DFT results

Q: What does transition-state theory on HSE06-D3(BJ)//r2SCAN+rVV10 give for the reaction O-H* + SiH2(NEt2)2 → O-SiH(NEt2)2* + H2 (SiH2(NEt2)2 = bis(diethylamino)silane) on amorphous SiO2 with 4.1 OH/nm² (supercell area 1.45 nm², p_gas = 10 Pa) (remark: r2SCAN+rVV10 missed its lab check on sticking probabilities; one patch of a glass that a learned potential made; the adsorbed and transition states count from slightly different forms of the surface; the slab has a lower form; with estimated vibrations)?
A: The lg(r_net / s⁻¹) per site, competing pathways excluded, T = 150 °C is -6.9, the lg(r_net / s⁻¹) per site, competing pathways excluded, T = 250 °C is -6.4, the lg(r_net / s⁻¹) per site, competing pathways excluded, T = 350 °C is -6.0 and the lg(r_net / s⁻¹) per site, competing pathways excluded, T = 450 °C is -5.7.

Task: estimate the transition-state theory on ωB97M-V//r2SCAN+rVV10 result for the reaction N-H* + Mo(C6H6)2 → N-Mo(C6H6)(C6H6·H)* on amorphous Si3N4 with 4.3 NH2 and 4.3 NH per nm² (1.16 nm² cell, gas at 10 Pa) (remark: r2SCAN+rVV10 missed its lab check on sticking probabilities; a lower path may exist; a structure isn't fully relaxed; an approximate top, which may be no true saddle; its edge-sharing tetrahedra may be unusually reactive; one patch of a glass that a learned potential made; the product can fall back, so it assumes a further step that takes 1 s; the slab has a lower form).
Answer: lg(r_net / s⁻¹) per site, competing pathways excluded, T = 150 °C -19.4, lg(r_net / s⁻¹) per site, competing pathways excluded, T = 250 °C -18.4, lg(r_net / s⁻¹) per site, competing pathways excluded, T = 350 °C -17.6 and lg(r_net / s⁻¹) per site, competing pathways excluded, T = 450 °C -17.1